DFT results

We ran r2SCAN meta-GGA on orthorhombic B$_2$NbNi$_4$ (space group Cmmm) and found that its L* is 83, its CIE 1976 a* coordinate is -1, its colour coordinate b* is 6 and its C* value in CIELAB color space is 6.
We ran r2SCAN meta-GGA on Ni3VTe2S2 (space group Cmm2) and found that its Ni 3d PDOS at E$_F$ (states/eV/Ni atom) is 0.95, its V 3d PDOS at E$_F$ (states/eV/V atom) is 0.68, its Te 5s PDOS at E$_F$ (states/eV/Te atom) is 0.007, its Te 5p PDOS at E$_F$ (states/eV/Te atom) is 0.54 and its S 3p PDOS at E$_F$ (states/eV/S atom) is 0.29.
We ran r2SCAN meta-GGA on rhombohedral Ag$_3$Cu$_8$Y (space group R3m) and found that its real part of the dielectric function at 633 nm is -9.0 and its imaginary part of the relative permittivity at 633 nm is 12.
When orthorhombic BeCrNaSe$_3$ (space group Cmcm) is calculated with r2SCAN meta-GGA, the density-of-states mass of conduction electrons is 3.7 m0, the 300 K effective density of conduction-band states N$_C$ is 1.8e+20 cm^-3, the spacing of the two lowest conduction bands in the spin channel of the CBM is 0.42 eV, the m$_h$* is 0.64 m0, the density of states effective mass of holes is 2.5 m0 and the effective DOS N$_v$ (T = 300 K) is 9.8e+19 cm^-3.
When orthorhombic Br$_3$InV (space group Pnma) is calculated with r2SCAN+U+rVV10, the density-of-states mass of conduction electrons is 1.4 m0, the 300 K effective density of conduction-band states N$_C$ is 4e+19 cm^-3, the spacing of the two lowest conduction bands in the spin channel of the CBM is 0.00 eV, the m$_h$* is 1.8 m0, the density of states effective mass of holes is 1.8 m0 and the effective DOS N$_v$ (T = 300 K) is 6.1e+19 cm^-3.
We ran r2SCAN meta-GGA on ThIrAl (space group P-62m) and found that its closest Ir–Al contact distance is 2.64 Å and its closest Th–Ir contact distance is 2.99 Å.
We ran r2SCAN meta-GGA on orthorhombic InScSn (space group Cmcm) and found that its Sc 3d PDOS at E$_F$ (states/eV/Sc atom) is 0.91, its In 5s PDOS at E$_F$ (states/eV/In atom) is 0.055, its In 5p PDOS at E$_F$ (states/eV/In atom) is 0.30, its Sn 5s PDOS at E$_F$ (states/eV/Sn atom) is 0.032 and its Sn 5p PDOS at E$_F$ (states/eV/Sn atom) is 0.20.
When monoclinic Na$_3$PuSb$_2$Te$_6$ (space group C2/m) is calculated with HSE06 hybrid DFT, the calculated minimum vertical gap between the valence and conduction bands is 1.74 eV.
When C12H10Cl2Cu2N2 (space group P21/c) is calculated with r2SCAN+rVV10, the elastic modulus c$_{11}$ is 29.2 GPa, the elastic modulus c$_{12}$ is 11.1 GPa, the elastic modulus c$_{13}$ is 11.4 GPa, the elastic modulus c$_{22}$ is 51.4 GPa, the elastic modulus c$_{23}$ is 12.8 GPa and the elastic modulus c$_{33}$ is 25.1 GPa.
When orthorhombic CdInS$_4$Y (space group Imma) is calculated with r2SCAN shifted to the HSE06 gap, the calculated absorption onset energy minus bandgap is 0.12 eV, the direct absorption onset at α = 10 μm⁻¹ is 3.59 eV, the optical absorption coefficient for vertical transitions at a wavelength of 589 nm is 0.00 per μm and the ideal solar cell efficiency for a 0.5 μm thick absorber with direct absorption only is 16.5 %.
When monoclinic Au$_2$La$_8$Si (space group C2/m) is calculated with r2SCAN meta-GGA, the number of electrons in occupied 5d states per La atom is 2.3, the centroid of the occupied La 5d PDOS (E$_F$ = 0) is -1.35 eV, the number of electrons in occupied 4f states per La atom is 0.1, the centroid of the occupied La 4f PDOS (E$_F$ = 0) is -1.10 eV, the number of electrons in occupied 5d states per Au atom is 9.4 and the centroid of the occupied Au 5d PDOS (E$_F$ = 0) is -4.92 eV.
We ran r2SCAN meta-GGA on tetragonal AgIn$_4$La$_2$Zn$_3$ (space group P-4m2) and found that its La 5d PDOS at E$_F$ (states/eV/La atom) is 0.68, its La 4f PDOS at E$_F$ (states/eV/La atom) is 0.088, its Ag 4d PDOS at E$_F$ (states/eV/Ag atom) is 0.058, its Zn 3d PDOS at E$_F$ (states/eV/Zn atom) is 0.010, its In 5s PDOS at E$_F$ (states/eV/In atom) is 0.037 and its In 5p PDOS at E$_F$ (states/eV/In atom) is 0.32.
When monoclinic As$_2$BiLa$_4$Sb (space group P2/m) is calculated with r2SCAN+rVV10, the closest La–As contact distance is 3.11 Å, the closest La–Sb contact distance is 3.25 Å and the closest La–Bi contact distance is 3.27 Å.
When cubic Cu$_4$RhY (space group F-43m) is calculated with r2SCAN meta-GGA, the interband ε$_2$ at 0.5 eV is 89, the interband ε$_2$ at 0.75 eV is 46, the interband ε$_2$ at 1 eV is 21, the interband ε$_2$ at 1.25 eV is 43, the interband ε$_2$ at 1.5 eV is 44 and the interband ε$_2$ at 2 eV is 20.
When SrLa3In4 (space group P4/mmm) is calculated with r2SCAN meta-GGA, the volume-normalised absorption cross-section of a small spherical particle in water over 400–700 nm is 20 μm²/μm³ and the volume-normalised absorption cross-section of a small spherical particle in water over 700–1350 nm is 4.3 μm²/μm³.
When hexagonal CHf$_2$Te (space group P6$_3$/mmc) is calculated with r2SCAN meta-GGA, the Hf 5d PDOS at E$_F$ (states/eV/Hf atom) is 0.30, the C 2p PDOS at E$_F$ (states/eV/C atom) is 0.039, the Te 5s PDOS at E$_F$ (states/eV/Te atom) is 0.006 and the Te 5p PDOS at E$_F$ (states/eV/Te atom) is 0.044.
When monoclinic ordered Zr$_{0.5}$Ti$_{0.5}$I$_3$ (space group C2/m) is calculated with r2SCAN+U+rVV10, the mean-field estimate of the ordering temperature is 203 K, the Weiss temperature θ$_W$ is -203 K, the magnon bandwidth W is 52 meV and the maximum magnon velocity is 54 km s⁻¹.
When tetragonal Nd$_2$O$_5$Os (space group I4/m) is calculated with HSE06 hybrid DFT (remark: 4f levels left out), the calculated electronic band gap is 1.8 eV.
We ran r2SCAN meta-GGA on ScRu2In (space group P4/mmm) and found that its interband ε$_2$ at 3 eV is 15 and its interband ε$_2$ at 5 eV is 9.7.
We ran r2SCAN meta-GGA on monoclinic CaGeRh (space group P2$_1$/c) and found that its mean Bader charge on calcium atoms is 1.39 e, its mean Bader charge on rhodium atoms is -0.98 e and its mean Bader charge on germanium atoms is -0.41 e.
When Gd5Bi3 (space group P63/mcm) is calculated with r2SCAN+rVV10, the Gd 5d PDOS at E$_F$ (states/eV/Gd atom) is 0.49, the Gd 4f PDOS at E$_F$ (states/eV/Gd atom) is 0.021, the Bi 6s PDOS at E$_F$ (states/eV/Bi atom) is 0.005 and the Bi 6p PDOS at E$_F$ (states/eV/Bi atom) is 0.067.
When monoclinic As$_2$CoIrTi$_2$ (space group Pm) is calculated with r2SCAN meta-GGA, the electron effective mass along a direction 2° from [100] is 1.9 m0, the m$_e$* along b is 2.9 m0 and the electron effective mass at 2° from c* is 10 m0.
We ran r2SCAN+rVV10 on cubic Bi$_3$Rh (space group Im-3) and found that its plasmonic quality factor −ε$_1$/ε$_2$ at 633 nm is 0.07, its solar absorptivity of the opaque material is 39 %, its daylight transmission at 10 nm thickness is 15 % and its average interband contribution to Im(ε) in the 800–2500 nm range is 37.
We ran r2SCAN meta-GGA on TaMoAu (space group P21/m) and found that its interband ε$_2$ at 3 eV is 30 and its interband ε$_2$ at 5 eV is 13.